Pd9Pt2Zn (P4/mmm, tetragonal)
functional: DFT (r2SCAN)
states at the Fermi level per eV per atom of its element (Pd 4d): 1.24
states at the Fermi level per eV per atom of its element (Pt 5d): 1.32
states at the Fermi level per eV per atom of its element (Zn 3d): 0.010

CuIrLa2 (P4/mmm, tetragonal)
functional: DFT (r2SCAN)
states at the Fermi level per eV per atom of its element (La 5d): 0.75
states at the Fermi level per eV per atom of its element (La 4f): 0.10
states at the Fermi level per eV per atom of its element (Ir 5d): 0.31
states at the Fermi level per eV per atom of its element (Cu 3d): 0.11

Ni5Pt (Cm, monoclinic)
functional: DFT (r2SCAN)
states at the Fermi level per eV per atom of its element (Ni 3d): 1.19
states at the Fermi level per eV per atom of its element (Pt 5d): 0.58

BaRhZnIn2 (P4/mmm)
functional: DFT (r2SCAN)
states at the Fermi level per eV per atom of its element (Ba 5d): 1.32
states at the Fermi level per eV per atom of its element (Rh 4d): 0.68
states at the Fermi level per eV per atom of its element (Zn 3d): 0.008
states at the Fermi level per eV per atom of its element (In 5s): 0.028
states at the Fermi level per eV per atom of its element (In 5p): 0.52

AsBiK2Zn2 (P-6m2, hexagonal)
functional: r²SCAN+rVV10
states at the Fermi level per eV per atom of its element (Zn 3d): 0.004
states at the Fermi level per eV per atom of its element (Bi 6s): 0.00
states at the Fermi level per eV per atom of its element (Bi 6p): 0.19
states at the Fermi level per eV per atom of its element (As 4s): 0.007
states at the Fermi level per eV per atom of its element (As 4p): 0.010

Ga17In2 (R-3m, rhombohedral)
functional: DFT (r2SCAN)
states at the Fermi level per eV per atom of its element (In 5s): 0.15
states at the Fermi level per eV per atom of its element (In 5p): 0.23
states at the Fermi level per eV per atom of its element (Ga 4s): 0.092
states at the Fermi level per eV per atom of its element (Ga 4p): 0.28

NiAs-type cobalt arsenide
functional: DFT (r2SCAN)
states at the Fermi level per eV per atom of its element (Co 3d): 0.68
states at the Fermi level per eV per atom of its element (As 4s): 0.026
states at the Fermi level per eV per atom of its element (As 4p): 0.24

AgAu2Ba2 (Immm, orthorhombic)
functional: DFT (r2SCAN)
states at the Fermi level per eV per atom of its element (Ba 5d): 0.75
states at the Fermi level per eV per atom of its element (Ag 4d): 0.029
states at the Fermi level per eV per atom of its element (Au 5d): 0.043

B6Co2Pr5 (R-3m, rhombohedral)
functional: DFT (r2SCAN)
states at the Fermi level per eV per atom of its element (Pr 5d): 0.36
states at the Fermi level per eV per atom of its element (Co 3d): 0.41
states at the Fermi level per eV per atom of its element (B 2p): 0.075

Nb2Ni5Te6 (P-1, triclinic)
functional: DFT (r2SCAN)
states at the Fermi level per eV per atom of its element (Ni 3d): 0.62
states at the Fermi level per eV per atom of its element (Nb 4d): 0.58
states at the Fermi level per eV per atom of its element (Te 5s): 0.007
states at the Fermi level per eV per atom of its element (Te 5p): 0.24

AsMnPd4Pt (P4/mmm, tetragonal)
functional: DFT (r2SCAN)
states at the Fermi level per eV per atom of its element (Mn 3d): 0.17
states at the Fermi level per eV per atom of its element (Pd 4d): 0.16
states at the Fermi level per eV per atom of its element (Pt 5d): 0.19
states at the Fermi level per eV per atom of its element (As 4s): 0.045
states at the Fermi level per eV per atom of its element (As 4p): 0.29

La2Ni4P3Zn (P-4m2, tetragonal)
functional: DFT (r2SCAN)
states at the Fermi level per eV per atom of its element (La 5d): 0.67
states at the Fermi level per eV per atom of its element (La 4f): 0.099
states at the Fermi level per eV per atom of its element (Ni 3d): 0.53
states at the Fermi level per eV per atom of its element (Zn 3d): 0.014
states at the Fermi level per eV per atom of its element (P 3p): 0.31

SrRhPtGe2 (I-4m2)
functional: DFT (r2SCAN)
states at the Fermi level per eV per atom of its element (Sr 4d): 0.42
states at the Fermi level per eV per atom of its element (Rh 4d): 1.21
states at the Fermi level per eV per atom of its element (Pt 5d): 0.59
states at the Fermi level per eV per atom of its element (Ge 4s): 0.034
states at the Fermi level per eV per atom of its element (Ge 4p): 0.45

Ag3Ga (P-6m2)
functional: DFT (r2SCAN)
states at the Fermi level per eV per atom of its element (Ag 4d): 0.041
states at the Fermi level per eV per atom of its element (Ga 4s): 0.068
states at the Fermi level per eV per atom of its element (Ga 4p): 0.32

CrNb6Ru (I4/mmm, tetragonal)
functional: DFT (r2SCAN)
states at the Fermi level per eV per atom of its element (Nb 4d): 0.51
states at the Fermi level per eV per atom of its element (Cr 3d): 0.79
states at the Fermi level per eV per atom of its element (Ru 4d): 0.29

Ni5GaAl4 (P4/mmm)
functional: DFT (r2SCAN)
states at the Fermi level per eV per atom of its element (Ni 3d): 0.46
states at the Fermi level per eV per atom of its element (Ga 4s): 0.049
states at the Fermi level per eV per atom of its element (Ga 4p): 0.24
states at the Fermi level per eV per atom of its element (Al 3p): 0.23

Cu2In3La3Pt (P-62m, hexagonal)
functional: DFT (r2SCAN)
states at the Fermi level per eV per atom of its element (La 5d): 0.92
states at the Fermi level per eV per atom of its element (La 4f): 0.092
states at the Fermi level per eV per atom of its element (Pt 5d): 0.19
states at the Fermi level per eV per atom of its element (Cu 3d): 0.075
states at the Fermi level per eV per atom of its element (In 5s): 0.021
states at the Fermi level per eV per atom of its element (In 5p): 0.59

Ag2La3Pt7 (R-3m, rhombohedral)
functional: DFT (r2SCAN)
states at the Fermi level per eV per atom of its element (La 5d): 0.57
states at the Fermi level per eV per atom of its element (La 4f): 0.076
states at the Fermi level per eV per atom of its element (Pt 5d): 0.34
states at the Fermi level per eV per atom of its element (Ag 4d): 0.055

Rb2UPuSe4 (P2/m)
functional: r²SCAN+rVV10
states at the Fermi level per eV per atom of its element (U 6d): 0.12
states at the Fermi level per eV per atom of its element (U 5f): 0.45
states at the Fermi level per eV per atom of its element (Pu 6d): 0.058
states at the Fermi level per eV per atom of its element (Pu 5f): 1.60
states at the Fermi level per eV per atom of its element (Se 4p): 0.027

K2S3U (C2/m, monoclinic)
functional: r²SCAN+rVV10
states at the Fermi level per eV per atom of its element (U 6d): 0.046
states at the Fermi level per eV per atom of its element (U 5f): 0.69
states at the Fermi level per eV per atom of its element (S 3p): 0.028

Rh2ScY (P4/mmm, tetragonal)
functional: DFT (r2SCAN)
states at the Fermi level per eV per atom of its element (Y 4d): 0.27
states at the Fermi level per eV per atom of its element (Sc 3d): 0.21
states at the Fermi level per eV per atom of its element (Rh 4d): 0.30

Ag2BaIn2La2 (R-3m, rhombohedral)
functional: DFT (r2SCAN)
states at the Fermi level per eV per atom of its element (Ba 5d): 0.40
states at the Fermi level per eV per atom of its element (La 5d): 0.88
states at the Fermi level per eV per atom of its element (La 4f): 0.11
states at the Fermi level per eV per atom of its element (Ag 4d): 0.050
states at the Fermi level per eV per atom of its element (In 5s): 0.022
states at the Fermi level per eV per atom of its element (In 5p): 0.89

As2La4PTe (P2/m, monoclinic)
functional: r²SCAN+rVV10
states at the Fermi level per eV per atom of its element (Te 5p): 0.050

AuGaHf (P-6m2, hexagonal)
functional: DFT (r2SCAN)
states at the Fermi level per eV per atom of its element (Hf 5d): 0.63
states at the Fermi level per eV per atom of its element (Au 5d): 0.088
states at the Fermi level per eV per atom of its element (Ga 4s): 0.007
states at the Fermi level per eV per atom of its element (Ga 4p): 0.099

Ir3Ti2Y (P4/mmm, tetragonal)
functional: DFT (r2SCAN)
states at the Fermi level per eV per atom of its element (Y 4d): 0.22
states at the Fermi level per eV per atom of its element (Ti 3d): 0.28
states at the Fermi level per eV per atom of its element (Ir 5d): 0.14

CeNiBiH2 (P63/mmc)
functional: DFT (r2SCAN)
states at the Fermi level per eV per atom of its element (Ce 5d): 0.16
states at the Fermi level per eV per atom of its element (Ce 4f): 0.31
states at the Fermi level per eV per atom of its element (Ni 3d): 0.19
states at the Fermi level per eV per atom of its element (Bi 6s): 0.004
states at the Fermi level per eV per atom of its element (Bi 6p): 0.12
states at the Fermi level per eV per atom of its element (H 1s): 0.024

AgPPt5 (P4/mmm, tetragonal)
functional: DFT (r2SCAN)
states at the Fermi level per eV per atom of its element (Pt 5d): 0.73
states at the Fermi level per eV per atom of its element (Ag 4d): 0.26
states at the Fermi level per eV per atom of its element (P 3p): 0.37

CoCuF6K2 (P4/mmm, tetragonal)
functional: r²SCAN+U
states at the Fermi level per eV per atom of its element (Cu 3d): 0.78
states at the Fermi level per eV per atom of its element (Co 3d): 0.009
states at the Fermi level per eV per atom of its element (F 2p): 0.034

Ag3Ba2Ga4Zn (P-4m2, tetragonal)
functional: DFT (r2SCAN)
states at the Fermi level per eV per atom of its element (Ba 5d): 0.74
states at the Fermi level per eV per atom of its element (Ag 4d): 0.077
states at the Fermi level per eV per atom of its element (Zn 3d): 0.015
states at the Fermi level per eV per atom of its element (Ga 4s): 0.047
states at the Fermi level per eV per atom of its element (Ga 4p): 0.84

C3Ta2V2 (C2/m, monoclinic)
functional: DFT (r2SCAN)
states at the Fermi level per eV per atom of its element (Ta 5d): 0.43
states at the Fermi level per eV per atom of its element (V 3d): 1.12
states at the Fermi level per eV per atom of its element (C 2p): 0.094

In3Mg2Ni (Cmcm, orthorhombic)
functional: DFT (r2SCAN)
states at the Fermi level per eV per atom of its element (Ni 3d): 0.30
states at the Fermi level per eV per atom of its element (In 5s): 0.044
states at the Fermi level per eV per atom of its element (In 5p): 0.25

EuB6 (europium hexaboride) (Pm-3m, cubic)
functional: DFT (r2SCAN)
states at the Fermi level per eV per atom of its element (Eu 5d): 0.052
states at the Fermi level per eV per atom of its element (Eu 4f): 1.61
states at the Fermi level per eV per atom of its element (B 2p): 0.036